- Ag4RuO5 (P-1): HSE06 hybrid DFT largest atomic magnetic moment 1.41 μB, magnetisation μ<sub>0M</sub> 0.00 T, magnetic energy difference ΔE = E<sub>other</sub> − E<sub>FM</sub> (lowest-energy other order) -39 meV per magnetic atom
- AlGaK<sub>2</sub>S<sub>4</sub> (I-4): r2SCAN meta-GGA net spin moment 0.00 μB per atom